First-principles data

Formula; Symmetry; Theory; Formation energy [eV per atom]
monoclinic Na4MgGe2Se6; C2; r²SCAN+rVV10; -1.04
YCu2O2Cl; Cmmm; r2SCAN; -1.88